Computed values

reduced-density amorphous InGaZnO₄ (ρ = 5.24 g cm⁻³), Zn atom (bonded to 4 O; 2.71 Å from the defect) at an O vacancy holding one H (charge +1; as H on metal; the missing O was bonded to 1 In, 1 Ga and 1 Zn; nearest metals Zn at 1.9 Å, In at 2.2 Å, Zn at 2.7 Å, Ga at 2.9 Å and In at 3.2 Å)
functional: DFT (r2SCAN)
remark: not checked against measurements; a learned potential made the glass; without the cell's charged background, about 0.2 eV higher per unit of positive charge; with the core hole its sign may differ
initial-state Zn 1s binding-energy shift (relative to its element's mean in the defect-free film): 0.28 eV
initial-state Zn 1s binding-energy shift (relative to the same atom without the defect): 0.23 eV